{"formula": "hydroxylated α-Al2O3(1-102) (4.1 terminal OH/nm², 4.1 bridging OH/nm²)", "case": "Cl atom (in Cl3Hf; bonded to Hf, and to Al of the surface; accepting an H bond from O; one of 2 alike) of the adsorbed product of the step O-H* + HfCl4 → O-HfCl3* + HCl, adsorbate coverage of 0.82 per nm²", "xc": "r2SCAN on r2SCAN+rVV10 geometries", "remark": "the product may have lower forms", "initial-state Bader charge of Cl (no core hole) [e]": -0.71, "Bader charge on Cl in the core-hole state, including the charge of the hole [e]": 0.01, "increase in the adsorbate's Bader electron population with the core hole (an overestimate of the charge transfer)": 0.19, "spread of the Cl 2p3/2 initial-state shifts across like atoms (highest minus lowest) [eV]": 0.10}
{"formula": "clean amorphous InGaZnO4", "case": "Cl atom (in BCl2; bonded to B, and to Zn of the surface) of reacted BCl3 (split into BCl2 (on O and Zn) and Cl (on Ga)), adsorbate coverage of 0.86 per nm²", "xc": "r2SCAN on r2SCAN+rVV10 geometries", "remark": "one small patch, and a learned potential made the glass; other products may be lower", "initial-state Bader charge of Cl (no core hole) [e]": -0.69, "Bader charge on Cl in the core-hole state, including the charge of the hole [e]": 0.01, "increase in the adsorbate's Bader electron population with the core hole (an overestimate of the charge transfer)": 0.20}
{"formula": "adsorbate-free Ru (0001) facet", "case": "Cl atom (in Cl2Si; bonded to Si) of reacted Si2Cl6 (split into ClSi (on Ru), 3 × Cl (on Ru) and Cl2Si (on Ru)), adsorbate coverage of 0.99 per nm²", "xc": "r2SCAN on r2SCAN+rVV10 geometries", "remark": "other products may be lower", "initial-state Bader charge of Cl (no core hole) [e]": -0.74, "Bader charge on Cl in the core-hole state, including the charge of the hole [e]": -0.06, "increase in the adsorbate's Bader electron population with the core hole (an overestimate of the charge transfer)": 0.95}
{"formula": "bare MgO(100)", "case": "Cl atom (bonded to Si, and to Mg of the surface; one of 4 alike) of intact adsorbed SiCl4, coverage 0.71 per nm²", "xc": "r2SCAN on r2SCAN+rVV10 geometries", "remark": "a bond of the surface opens", "initial-state Bader charge of Cl (no core hole) [e]": -0.77, "Bader charge on Cl in the core-hole state, including the charge of the hole [e]": -0.02, "increase in the adsorbate's Bader electron population with the core hole (an overestimate of the charge transfer)": 0.14}